Simulation summary

compound, system, method, remark, result
"NH2 on the Si(100)-(2×1):H surface, one H on every dimer atom", "undissociated, 0.85 molecules/nm²", RPBE-D3//r²SCAN+rVV10, "not checked against measurements; at best metastable, as a reacted form is lower in r2SCAN+rVV10; a bond of the surface opens", "adsorption energy, negative when adsorption is favourable -1.60 eV"
"benzotriazole adsorbed on bare cubic TaN(100), distorted", "coverage 0.65 per nm², intact", vdW-DF2, "the same calculation in r2SCAN+rVV10 missed its lab check; the thin slab distorts; the surface is metastable, as it has a lower form", "adsorption energy, negative when adsorption is favourable -1.93 eV"
SiH3(NMe2) adsorbed on a free monolayer of h-BN, "undissociated, 0.74 molecules/nm²", r²SCAN+rVV10, not checked against measurements, "adsorption energy, negative when adsorption is favourable -0.44 eV"
H2O(ads) on Si-terminated t-MoSi2(112) (O precoverage = 12.1 nm⁻²), cell cross-section 1.24 nm^2, r²SCAN+rVV10//rev-vdW-DF2, the same calculation in rev-vdW-DF2 missed its lab check on clean surfaces; the surface itself rearranges; the layer has a lower arrangement that the search missed; may include a further rebuilding of the surface, "surface binding energy of the adsorbate, Eb (negative if bound) -1.41 eV; ΔE_ads relative to the clean surface (positive = weaker adsorption) -0.85 eV"
"pyridine adsorbed on GaN(0001), with NH2 on three in four of the top Ga atoms and NH3 on the rest", "undissociated, 0.95 molecules/nm²", RPBE-D3//r²SCAN+rVV10, not checked against measurements; the slab has an unscreened polarization field, "adsorption energy, negative when adsorption is favourable -0.47 eV"
ZnCl2 adsorbed on bare wurtzite-phase ZnO(10-10), "undissociated, 0.75 molecules/nm²", ωB97M-V//r²SCAN+rVV10, not checked against measurements, "adsorption energy, negative when adsorption is favourable -2.95 eV"
InMe3 adsorbed on bare rutile TiO2(110), "undissociated, 0.87 molecules/nm²", ωB97M-V//r²SCAN+rVV10, "not checked against measurements; depends on the slab's thickness; at best metastable, as a reacted form is lower in r2SCAN+rVV10", "adsorption energy, negative when adsorption is favourable -1.05 eV"
"atomic O adsorbed on bare TiN(111), ending in Ti", surface coverage 1.08 /nm², vdW-DF2, the same calculation in r2SCAN+rVV10 missed its lab check, "adsorption energy, negative when adsorption is favourable -8.53 eV; E_ads (vs. ½ O2) -5.84 eV"
Ti(OiPr)4 adsorbed on bare α-Al2O3(0001), "undissociated, 0.73 molecules/nm²", RPBE-D3//r²SCAN+rVV10, not checked against measurements, "adsorption energy, negative when adsorption is favourable -4.64 eV"
SiF2I2 adsorbate on Si-terminated RhSi(011) with the MnP structure (lattice axes b < a < c), -, optB88-vdW//rev-vdW-DF2, the same calculation in rev-vdW-DF2 missed its lab check, "surface binding energy of the adsorbate, Eb (negative if bound) -0.77 eV; formation energy ΔEf with respect to gaseous HF, SiH4, HI and H2 -4.66 eV"
Al(C2H5)2F/CoAl(110) with mixed Al/Co termination, -, RPBE//rev-vdW-DF2, "the same calculation in rev-vdW-DF2 missed its lab check; some starts fell apart, so it may be short-lived", "surface binding energy of the adsorbate, Eb (negative if bound) -0.54 eV; E_form using solid Al and CH4, HF and H2 gases as references 1.40 eV"
Si2H6 coadsorbed with acac on Rh(111) (acac preadsorbed at 1.3 nm⁻²), "1.57 nm² cell, acac: acetylacetonate", rev-vdW-DF2, "this method missed its lab check on clean surfaces; an adsorbed state may be short-lived; only a state on top of the layer, and a chemisorbed one may have been missed; it may split as it lands", "surface binding energy of the adsorbate, Eb (negative if bound) -0.25 eV"
Si2Cl6 adsorbed on Si-terminated NiSi2(111), -, r²SCAN+rVV10//rev-vdW-DF2, the same calculation in rev-vdW-DF2 missed its lab check, "surface binding energy of the adsorbate, Eb (negative if bound) -0.51 eV; formation energy w.r.t. HCl(g) + SiH4(g) + H2(g) -5.43 eV"
benzotriazole adsorbed on bare W(110), "coverage 0.88 per nm², intact", r²SCAN+rVV10, this method missed its lab check, "adsorption energy, negative when adsorption is favourable -4.29 eV"
CH2CHCHCH2 adsorbed on the Ru(0001) surface, -, rev-vdW-DF2, this method missed its lab check, "surface binding energy of the adsorbate, Eb (negative if bound) -2.50 eV; ΔEf [CH4(g)/H2(g) reference] 2.27 eV"
"amorphous SiO2 bearing 4.1 OH per nm², with adsorbed H2", "undissociated, 0.69 molecules/nm²", RPBE-D3//r²SCAN+rVV10, "the same calculation in r2SCAN+rVV10 missed its lab check; one small patch, and a learned potential made the glass; the surface is metastable, as it has a lower form", "adsorption energy, negative when adsorption is favourable -0.14 eV"